Crystal & Symmetry & Method & Interband ε$_{2}$ averaged over 800–2500 nm \\
\hline
NbIn & P2$_{1}$/m & DFT-r2SCAN & 33 \\
YScMgCo & P4mm & DFT-r2SCAN & 33 \\
La$_{2}$Ir$_{2}$CuSi$_{3}$ & Amm2 & DFT-r2SCAN & 19 \\
Zr$_{2}$MnAg & P4/mmm & DFT-r2SCAN & 28 \\